Calculated properties

Compound & Symmetry & Functional & Remark & Formation energy [eV per atom] & experiment \\
\hline
ditungsten nitride (W2N) & Pmmn, No. 59 & LAK & doubtful: it includes the strain energy of another functional's geometry & -0.14 & W2N (Fm-3m): formation enthalpy -17 kcal/mol (298 K) \\